DFT results

The (010) surface of V$_{4}$W$_{5}$ (space group C2/m) (film 4.3 angstroms in thickness) was studied in r2SCAN, where its avg. NN distance r$_{NN}$ equals 2.508 angstrom, its slab thickness d between the centres of the outermost atoms equals 2.029 angstrom and its shortest interatomic contact equals 2.506 angstrom. Within HSE06, SrHg2InSb (space group C2/m) is found to have a calculated E$_{gap}$ of 0.00 eV.